First-principles data

compound, space group, method, result
L10 MnGa, P4/mmm, DFT (r2SCAN), crystal density 7.33 g/cm³; cohesive energy per atom 3.27 eV/atom; DOS at EF 0.331 per eV per atom
MgAl2SiN4, I-42m, DD-r2SCANH, DD-r2SCANH minimum direct gap minus fundamental gap 0.20 eV